Computed values

Formula  Symmetry  Functional  Remark  Bulk modulus B$_0$ [GPa]
AlPSe$_3$  C2/m  rVV10  -  24
ScCuZnAl  F$\bar{4}$3m  PET-OMAD-S (machine-learned potential)  -  97
HgCu  P$\bar{6}$m2  PET-OMAD-S (machine-learned potential)  -  102
half-Heusler TiCoAs  -  PET-OMAD-S (machine-learned potential)  -  146
Zr$_5$VC$_2$N$_4$  P$\bar{6}$m2  PBEsol  -  253
Pd$_2$GeSi  Pmc2$_1$  PBEsol  -  157
Ta2Nb2Co4Si3Ge  I-42m  PBEsol  -  211
V$_2$Nb$_2$CN  P3m1  PBEsol  -  237
TaMoSi  Cmcm  PBEsol  -  234
Ti$_3$IrRhIn$_3$  P$\bar{6}$  PET-MAD-S 1.6 (machine-learned potential)  -  131
BaMgAsBr  P4/nmm  vdW-DF2  -  29
SrY$_2$O$_4$ (strontium yttrium oxide)  Fd$\bar{3}$m  SevenNet-l3i5 (machine-learned potential)  -  107
Cs4HFBr2  P2/m  SevenNet-0 (machine-learned potential)  -  13
Zr$_2$TiSe$_6$  C2/m  rVV10  -  36
Li2Ba2PAs  P-6m2  LDA  -  44
Mg$_3$Mn$_3$Se$_4$Te$_2$  P3m1  PET-OMat-S (machine-learned potential)  not the ground state  41
LaPdP  P$\bar{6}$m2  PET-OMAD-S (machine-learned potential)  -  107
MgHfPtZn  F$\bar{4}$3m  LDA  -  146
KGaSiS$_4$  I$\bar{4}$  PBEsol  -  25
Hg$_2$Zn$_2$Se$_3$S  C2  PET-OMAD-S (machine-learned potential)  -  58
TiTaW$_2$  F$\bar{4}$3m  PBEsol  -  235
RuCuAl  Fmmm  PBEsol  -  189
Sc$_3$Al$_2$GaN$_6$  P3m1  PET-MAD-S 1.6+D3(BJ) (machine-learned potential)  -  166
CsMg2Cd2As3  Pmmm  PET-OMAD-S+D3(BJ) (machine-learned potential)  -  34